Calculated properties

rhombohedral Tl2HgS (space group R3m)
functional: r2SCAN+rVV10
sunlight absorbed by an opaque piece: 59 %
daylight through a 10 nm film: 26 %
width of hyperbolic range: 0.00 eV
mean interband ε2 from 800 to 2500 nm: 1.0

rhombohedral InNi8Zr3 (space group R3m)
functional: r2SCAN
plasma frequency: 2.57 eV
rms Fermi velocity: 2.25 ×10⁵ m/s
resistivity times mean free path: 17.8 ×10⁻¹⁶ Ω m²
lowest plasma frequency: 2.52 eV
highest plasma frequency: 2.59 eV
resistivity times mean free path along best axis: 17.4 ×10⁻¹⁶ Ω m²